{"compound": "orthorhombic Sc₄Sb₃Se", "space_group": "Cmmm, no. 65", "system": "(010) surface plane, Sc₂Sb₂ termination above Sc₂SbSe and, on the other side, Sc₂SbSe termination above Sc₂Sb₂", "method": "r2SCAN meta-GGA", "avg. surface energy γ_s [J m⁻²]": 0.56, "directionally averaged mean tensile surface stress f [N/m]": 1.5}
{"compound": "trigonal BaCoO₂", "space_group": "P3₁21, no. 152", "system": "(10-10) surface plane, O termination above Ba and, on the other side, O termination above BaCo", "method": "r²SCAN+U", "avg. surface energy γ_s [J m⁻²]": 0.92, "directionally averaged mean tensile surface stress f [N/m]": -0.1}
{"compound": "half-Heusler MgCuSb", "space_group": "F-43m", "system": "(111) surface, ending in Sb over Cu and, on the other side, ending in Mg over Cu", "method": "r2SCAN meta-GGA", "avg. surface energy γ_s [J m⁻²]": 1.14, "directionally averaged mean tensile surface stress f [N/m]": 1.6}
{"compound": "hexagonal Mg₄RhIrGe₂", "space_group": "P-6m2, no. 187", "system": "(10-11) surface plane, Mg termination above Mg, MgGe and Ir and, on the other side, MgGe termination above Rh", "method": "r2SCAN meta-GGA", "avg. surface energy γ_s [J m⁻²]": 1.31, "directionally averaged mean tensile surface stress f [N/m]": 1.4}
{"compound": "cubic Y₆Al₂O", "space_group": "Fm-3m, no. 225", "system": "(110) surface plane, Y₂Al₂O termination above 4 Y and, on the other side, 4 Y termination above Y₂Al₂O", "method": "r2SCAN meta-GGA", "avg. surface energy γ_s [J m⁻²]": 1.22, "directionally averaged mean tensile surface stress f [N/m]": 1.3}
{"compound": "tetragonal Sr₂RhN", "space_group": "P4/mmm, no. 123", "system": "(001) surface plane, Rh termination above Sr₂N and, on the other side, Sr₂N termination above Rh", "method": "r²SCAN+rVV10", "avg. surface energy γ_s [J m⁻²]": 1.24, "directionally averaged mean tensile surface stress f [N/m]": 0.4}
{"compound": "tetragonal La₄GeSe₃", "space_group": "I4/mmm, no. 139", "system": "(001) surface plane, La₂Se₂ termination above La₂GeSe and, on the other side, La₂GeSe termination above La₂Se₂", "method": "r²SCAN+rVV10", "avg. surface energy γ_s [J m⁻²]": 0.78, "directionally averaged mean tensile surface stress f [N/m]": 1.1}
{"compound": "tetragonal Sr₂MgGa₇", "space_group": "P-4m2, no. 115", "system": "(001) surface plane, half a layer of Sr termination above Ga", "method": "r2SCAN meta-GGA", "avg. surface energy γ_s [J m⁻²]": 1.04, "directionally averaged mean tensile surface stress f [N/m]": 0.9}
{"compound": "orthorhombic VSe₅", "space_group": "Cmcm, no. 63", "system": "(021) surface plane, 2 Se termination above Se and, on the other side, Se termination above Se and Se", "method": "r²SCAN+rVV10", "avg. surface energy γ_s [J m⁻²]": 0.29, "directionally averaged mean tensile surface stress f [N/m]": 0.5}
{"compound": "UB12", "space_group": "Fm-3m", "system": "(111) surface, ending in 6 B over 3 B and, on the other side, ending in 3 B over U", "method": "r2SCAN meta-GGA", "avg. surface energy γ_s [J m⁻²]": 3.18, "directionally averaged mean tensile surface stress f [N/m]": 0.7}
{"compound": "trigonal La₆NiGe₂S₁₄", "space_group": "P3, no. 143", "system": "(10-10) surface plane, S termination above S and La", "method": "r2SCAN meta-GGA", "avg. surface energy γ_s [J m⁻²]": 0.63, "energy of occupied surface states above the valence band maximum [eV]": 0.25, "unoccupied surface-state depth (E_c − E_ss) [eV]": 0.38, "directionally averaged mean tensile surface stress f [N/m]": 1.2}
{"compound": "LiMg2Tl", "space_group": "Fm-3m", "system": "(111) surface, ending in Li over Mg and, on the other side, ending in Mg over Tl", "method": "r2SCAN meta-GGA", "avg. surface energy γ_s [J m⁻²]": 0.60, "directionally averaged mean tensile surface stress f [N/m]": 0.7}
{"compound": "BaPd2P2", "space_group": "P4/mmm", "system": "(100) surface, ending in BaPd over PdP2 and, on the other side, ending in PdP2 over BaPd", "method": "r2SCAN meta-GGA", "avg. surface energy γ_s [J m⁻²]": 1.18, "directionally averaged mean tensile surface stress f [N/m]": 0.5}
{"compound": "tetragonal Zr₂₁S₈", "space_group": "I4/m, no. 87", "system": "(110) surface plane, S termination above 3 Zr and, on the other side, Zr termination above S", "method": "r2SCAN meta-GGA", "avg. surface energy γ_s [J m⁻²]": 1.66, "directionally averaged mean tensile surface stress f [N/m]": 1.3}
{"compound": "tetragonal YMnRuSi₂", "space_group": "I-4m2, no. 119", "system": "(103) surface plane, half a layer of Mn termination above Si and, on the other side, half a layer of Mn termination above Ru", "method": "r2SCAN meta-GGA", "avg. surface energy γ_s [J m⁻²]": 1.87, "directionally averaged mean tensile surface stress f [N/m]": 1.1}
{"compound": "cubic TaPtAl", "space_group": "F-43m, no. 216", "system": "(100) surface plane, Pt termination above TaAl and, on the other side, TaAl termination above Pt", "method": "r2SCAN meta-GGA", "avg. surface energy γ_s [J m⁻²]": 2.60, "directionally averaged mean tensile surface stress f [N/m]": 1.8}
{"compound": "rhombohedral Cu₂Cr₃TaS₈", "space_group": "R-3m, no. 166", "system": "(01-12) surface plane, half a layer of Cu termination above Cr₂S₄ and, on the other side, half a layer of Cu termination above CrTaS₄", "method": "r2SCAN meta-GGA", "avg. surface energy γ_s [J m⁻²]": 0.74, "directionally averaged mean tensile surface stress f [N/m]": 0.2}
{"compound": "cubic Laves phase SrRh₂", "system": "(100) surface plane, Sr termination above 2 Rh and, on the other side, 2 Rh termination above Sr", "method": "r2SCAN meta-GGA", "avg. surface energy γ_s [J m⁻²]": 1.42, "directionally averaged mean tensile surface stress f [N/m]": 1.7}
{"compound": "V4ZnGeC2", "space_group": "P-6m2", "system": "(10-10) surface, ending in Zn (out of V2Zn) over 2 V (out of V2Ge) and 2 C and, on the other side, ending in Ge (out of V2Ge) over 2 V (out of V2Zn) and 2 C", "method": "r2SCAN meta-GGA", "avg. surface energy γ_s [J m⁻²]": 2.01, "directionally averaged mean tensile surface stress f [N/m]": 1.6}
{"compound": "Ga4Sb3As", "space_group": "P-43m", "system": "(110) surface, ending in Ga2Sb2 over Ga2SbAs and, on the other side, ending in Ga2SbAs over Ga2Sb2", "method": "r²SCAN+rVV10", "avg. surface energy γ_s [J m⁻²]": 0.69, "directionally averaged mean tensile surface stress f [N/m]": 0.5}
{"compound": "orthorhombic ZrTa₂C₃", "space_group": "Immm, no. 71", "system": "(011) surface plane, Zr termination above C and, on the other side, C termination above Ta, C and Ta", "method": "r2SCAN meta-GGA", "avg. surface energy γ_s [J m⁻²]": 3.01, "directionally averaged mean tensile surface stress f [N/m]": 1.9}
{"compound": "Tm2Cu2In", "space_group": "P4/mbm", "system": "(110) surface, ending in half a plane of Tm over 2 In and, on the other side, ending in half a plane of Tm over Cu", "method": "r2SCAN meta-GGA", "avg. surface energy γ_s [J m⁻²]": 1.45, "directionally averaged mean tensile surface stress f [N/m]": 0.9}
{"compound": "orthorhombic Sr₃Pd₃Zn", "space_group": "Cmcm, no. 63", "system": "(001) surface plane, Sr termination above Pd and, on the other side, SrPd termination above Sr", "method": "r2SCAN meta-GGA", "avg. surface energy γ_s [J m⁻²]": 0.72, "directionally averaged mean tensile surface stress f [N/m]": 0.9}
{"compound": "rhombohedral KCu₄As₂", "space_group": "R-3m, no. 166", "system": "(10-11) surface plane, half a layer of As termination above Cu", "method": "r2SCAN meta-GGA", "avg. surface energy γ_s [J m⁻²]": 0.86, "directionally averaged mean tensile surface stress f [N/m]": 0.4}
{"compound": "triclinic Co(C₄H₆N₈)(N₃)₂", "space_group": "P-1, no. 2", "system": "(001) surface plane, N termination above N, N and Co and, on the other side, N termination above H", "method": "r²SCAN+rVV10", "avg. surface energy γ_s [J m⁻²]": 0.35, "directionally averaged mean tensile surface stress f [N/m]": 0.0}
{"compound": "Ag2CuSbS4", "space_group": "I-42m", "system": "(110) surface, ending in Ag2S2 over CuSbS2 and, on the other side, ending in CuSbS2 over Ag2S2", "method": "r2SCAN meta-GGA", "avg. surface energy γ_s [J m⁻²]": 0.33, "directionally averaged mean tensile surface stress f [N/m]": 0.9}
{"compound": "tetragonal ordered ZnGe₀.₅Si₀.₅P₂", "space_group": "I-4, no. 82", "system": "(001) surface plane, half a layer of ZnGe termination above 2 P", "method": "r2SCAN meta-GGA", "avg. surface energy γ_s [J m⁻²]": 1.18, "unoccupied surface-state depth (E_c − E_ss) [eV]": 0.86, "directionally averaged mean tensile surface stress f [N/m]": 0.8}
{"compound": "monoclinic AsSe₂", "space_group": "C2, no. 5", "system": "(001) surface plane, Se termination above AsSe and, on the other side, Se termination above Se and As", "method": "r²SCAN+rVV10", "avg. surface energy γ_s [J m⁻²]": 0.17, "E_cleav [meV Å⁻²]": 21.3, "directionally averaged mean tensile surface stress f [N/m]": 0.3}
{"compound": "tetragonal ZnBe₃O₄", "space_group": "I-42m, no. 121", "system": "(103) surface plane, half a layer of O termination above Zn and, on the other side, half a layer of O termination above Be", "method": "r2SCAN meta-GGA", "avg. surface energy γ_s [J m⁻²]": 1.79, "energy of occupied surface states above the valence band maximum [eV]": 0.69, "unoccupied surface-state depth (E_c − E_ss) [eV]": 1.10, "directionally averaged mean tensile surface stress f [N/m]": 1.4}
{"compound": "orthorhombic Fe₄O₅", "space_group": "Cmcm, no. 63", "system": "(001) surface plane, O termination above Fe and O and, on the other side, Fe termination above O and FeO", "method": "r²SCAN+U", "avg. surface energy γ_s [J m⁻²]": 1.14, "directionally averaged mean tensile surface stress f [N/m]": -1.0}
{"compound": "Bi2Sb2S3", "space_group": "R-3m", "system": "(0001) surface, ending in S over Bi and, on the other side, ending in Sb over Sb", "method": "r²SCAN+rVV10", "avg. surface energy γ_s [J m⁻²]": 0.18, "E_cleav [meV Å⁻²]": 22.2, "directionally averaged mean tensile surface stress f [N/m]": 0.6}
{"compound": "Ba3Y2WO9", "space_group": "P-3m1", "system": "(01-11) surface, ending in Y2WO6 over O and, on the other side, ending in O over Ba", "method": "r2SCAN meta-GGA", "avg. surface energy γ_s [J m⁻²]": 1.01, "energy of occupied surface states above the valence band maximum [eV]": 0.56, "directionally averaged mean tensile surface stress f [N/m]": 1.2}